First-principles data

Formula & Symmetry & Case & Method & Remark & Result \\
\hline
Ba₃Ca₃As₂P₄ & P6̄2m & neutral interstitial O, 36 atoms/cell & r²SCAN & - & largest displacement of a host atom 0.227 angstrom \\
tantalum niobium germanide Ta₂NbGe₂ & P4/mbm & (100)-oriented surface, 3.4 Å thick layer & r²SCAN & - & electron work function 4.41 eV \\
Ba2SrCaSe2S2 & P2/m & - & r²SCAN-L & doubtful & effective mass of electrons 0.46 m0 \\
Al6PAs5 & C2 & neutral Al vacancy (site 1 of 3), 48-atom cell & DD-r²SCANH & - & calculated largest E_g near the Fermi energy 1.025 eV; calculated ε(lowest unoccupied) − ε(highest occupied) 0.905 eV; total magnetic moment per cell 3 μB; maximum site-projected spin moment 0.321 μB \\
Sr-Au-Ag compound Sr₃Au₉Ag₂ & C2/m & neutral Ag on the Au site (8-fold site), 28 atoms/cell & HSE & - & near-Fermi-level density of states (DOS, window half-width ≈ 0.4 eV) 0.236 states/eV per atom \\
rubidium potassium gold arsenide RbKAuAs & Ama2 & Au-site Cd, sublattice concentration 1/8 & N12 & doubtful & total magnetic moment per cell 0.232 μB; maximum site-projected spin moment 0.015 μB \\
UGeTe(100) surface & I4/mmm & 8.1 Å thick layer & DFT-LDA & - & electron work function 4.30 eV \\
Zr-Co compound Zr₃Co & Cmcm & - & GGA-PBEsol & - & near-Fermi-level density of states (DOS, window half-width ≈ 0.4 eV) 1.137 states/eV per atom \\
TeO₃ & - & atomically thin sheet & GGA-PBEsol & - & CBM depth below vacuum 6.54 eV \\
Ag2GaBO4 & I-4 & (100) surface, 4.8 Å film & r²SCAN+rVV10 & - & surface energy σ 0.92 J/m² \\
Sr-Pd-Au-Zn compound Sr₂PdAuZn₂ & Pmc2₁ & - & r²SCAN & - & near-Fermi-level density of states (DOS, window half-width ≈ 0.4 eV) 0.494 states/eV per atom; ΔE_mix vs. Pnma SrPdZn and Pnma SrAuZn 4.304 meV atom⁻¹ \\
Sr-Ta-Ir compound SrTaIr & P4/nmm & neutral vacant Ta site, 24-site supercell, all Δμ = 0 relative to the elemental phases & r²SCAN & - & E_f 2.61 eV \\
yttrium vanadium oxide Y₃VO₆ & R3̄ & O-site Cl (site 2 of 2), sublattice concentration 1/24 & r²SCAN+D3(BJ)-ATM & - & calculated largest E_g near the Fermi energy 1.105 eV \\
calcium platinum zinc silicide Ca₂Pt₃ZnSi₄ & C222 & Si-site Sb (site 1 of 3), sublattice concentration 1/12 & HSEsol & - & near-Fermi-level density of states (DOS, window half-width ≈ 0.4 eV) 0.312 states/eV per atom \\
VMoNbS6 & - & neutral S vacancy (next to 1 Nb and 2 V) in a sheet, 27-atom cell, from the pure elements & r²SCAN+rVV10 & - & E_f 1.66 eV \\
cesium sodium titanium bromide Cs₂NaTiBr₆ & Fm3̄m & (110)-oriented surface, 15.4 Å thick layer & r²SCAN & doubtful: the run may have ended in a false, metastable or unconverged electronic or spin state & near-Fermi-level density of states (DOS, window half-width ≈ 0.2 eV) 0.352 states/eV per atom; spin polarization near E_F 100 % \\